First-principles data

With PBE, we obtain for TiTcCo2 intermetallic in Fm-3m, no. 225 a net magnetic moment of 1.04 μB per atom.